| Compound | System | Functional | Remark | Result |
|---|---|---|---|---|
| a regular Si-Si bond near the interface of Si4O5N2 on Si(001) | 0.1 Å into the amorphous Si4O5N2 from interface 2, total charge 0, reaction: Si-Si + H2 → Si-H + H-Si | HISS | one path at one site in one model; not checked against measurements | EIS − E(site⁰) − E(H2, gas) 0.25 eV; final-state energy relative to the isolated neutral site and gas-phase H2 1.34 eV |
| intact Hf–O bond near the amorphous HfO2/amorphous In2O3 interface | 2.0 Å into the amorphous HfO2 from interface 1, total charge 0, reaction: Hf-O + H2 → Hf-H + H-O | r²SCAN+rVV10 | one path at one site in one model; may include a change elsewhere in the stack; not checked against measurements | EIS − E(site⁰) − E(H2, gas) 0.61 eV; energy at the top of the minimum-energy path relative to the unreacted neutral site and isolated H2 1.43 eV; final-state energy relative to the isolated neutral site and gas-phase H2 0.92 eV |
| O-vacancy defect near the interface of an amorphous SiO2 film on amorphous InGaZnO4 | 5.5 Å into the amorphous SiO2 from interface 1, total charge 0, reaction: Si-Si + H2 → Si-H + H-Si | r²SCAN+rVV10 | one path at one site in one model; may include a change elsewhere in the stack; not checked against measurements | EIS − E(site⁰) − E(H2, gas) -0.14 eV; energy at the top of the minimum-energy path relative to the unreacted neutral site and isolated H2 2.08 eV; final-state energy relative to the isolated neutral site and gas-phase H2 -0.58 eV |
| V_O near an interface of HfO2/SiO2/Si(110) | 1.2 Å into the amorphous SiO2 from interface 1, the upper (110) face of Si against SiO2, total charge 0, reaction: Si-Si + H2 → Si-H + H-Si | RPBE | one path at one site in one model; not checked against measurements | EIS − E(site⁰) − E(H2, gas) 0.78 eV; energy at the top of the minimum-energy path relative to the unreacted neutral site and isolated H2 2.10 eV; final-state energy relative to the isolated neutral site and gas-phase H2 -0.15 eV |
| V_O near the interface of m-HfO2 (001) over amorphous SiO2 | 5.9 Å into the monoclinic HfO2 from interface 1, total charge 0, reaction: among the atoms of the O vacancy + H2, a step that breaks Hf-H, Hf-H and Hf-H and forms Hf-H and Hf-H | r2SCAN meta-GGA | one path at one site in one model; not checked against measurements | EIS − E(site⁰) − E(H2, gas) -0.99 eV; final-state energy relative to the isolated neutral site and gas-phase H2 -0.89 eV |
| near-interfacial V_O in a stack of nitrided SiO2 on the polar basal planes of 4H-SiC | 0.4 Å into the amorphous SiO2 from interface 1, the Si face, (0001), of 4H-SiC against nitrided SiO2, total charge 0, reaction: Si-Si + H2 → Si-H + H-Si | HISS | one path at one site in one model; may include a change elsewhere in the stack; not checked against measurements | EIS − E(site⁰) − E(H2, gas) 0.05 eV; energy at the top of the minimum-energy path relative to the unreacted neutral site and isolated H2 2.02 eV; final-state energy relative to the isolated neutral site and gas-phase H2 -0.43 eV |
| intact Al–O bond near the amorphous Al2O3/amorphous InGaZn4O7 interface | 2.9 Å into the amorphous Al2O3 from interface 1, total charge 0, reaction: Al-O + H2 → Al-H + H-O | RPBE | one path at one site in one model; the reactants have a lower arrangement; not checked against measurements | EIS − E(site⁰) − E(H2, gas) 1.53 eV |
| intact Al–O bond near the amorphous Al2O3/amorphous In3GaZn2O8 interface | 2.8 Å into the amorphous Al2O3 from interface 2, total charge 0, reaction: Al-O + H2 → Al-H + H-O | r2SCAN meta-GGA | one path at one site in one model; not checked against measurements | EIS − E(site⁰) − E(H2, gas) 1.40 eV; energy at the top of the minimum-energy path relative to the unreacted neutral site and isolated H2 1.99 eV |
| O-vacancy defect near the interface of an amorphous Al2O3 film on amorphous InGa3Zn2O8 | 1.1 Å into the amorphous InGa3Zn2O8 from interface 1, total charge 0, reaction: the O vacancy + H2 → 2 H on its cations | HSE06 hybrid DFT | one path at one site in one model; not checked against measurements | EIS − E(site⁰) − E(H2, gas) 0.48 eV; energy at the top of the minimum-energy path relative to the unreacted neutral site and isolated H2 1.16 eV; final-state energy relative to the isolated neutral site and gas-phase H2 -0.50 eV |